{"compound": "Mn₂CoAl", "space_group": "F-43m", "system": "substitutional Ge on the Co site (Ge_Co), 1 in every 8 substituted", "method": "PBEsol+DMFT", "max. long-lived d moment (PM state) [Bohr magnetons]": 3.294, "largest equal-time local magnetic moment of any d shell [Bohr magnetons]": 3.515}
{"compound": "W2MoVTe8", "space_group": "P3m1", "system": "neutral V-on-W antisite (site 1 of 2), 36-atom cell", "method": "PBEsol+DMFT", "max. long-lived d moment (PM state) [Bohr magnetons]": 0.786, "largest equal-time local magnetic moment of any d shell [Bohr magnetons]": 2.021}
{"compound": "inverse spinel NiGa₂O₄", "space_group": "Imma", "system": "substitutional F on the O site (F_O) (next to 3 Ga and 1 Ni), 1 in every 16 substituted", "method": "PBEsol+DMFT", "remark": "not the ground state", "max. long-lived d moment (PM state) [Bohr magnetons]": 1.897, "largest equal-time local magnetic moment of any d shell [Bohr magnetons]": 1.926}
{"compound": "Co₄Ga₃Ge", "space_group": "P4/mmm", "method": "PBEsol+DMFT", "max. long-lived d moment (PM state) [Bohr magnetons]": 0.315, "largest equal-time local magnetic moment of any d shell [Bohr magnetons]": 1.374, "quasi-particle mass in units of the bare band mass": 1.566}